## clean Cu(100) surface, surface Cu atom (bonded to 8 Cu, and to S of the adsorbate; 0.1 Å above the adsorbate-free surface's top heavy atom; one of 2 alike) beside intact adsorbed EtSH, θ = 0.99 nm⁻²
RPBE ΔSCF on r²SCAN+rVV10 geometries results
remark: its lab check passed, but had no case like this
Cu 2p3/2 BE (vs. E$_{F}$, one-point calibration to experiment): 932.76 eV
Cu 2p3/2 binding energy shift relative to the substrate peak: -0.05 eV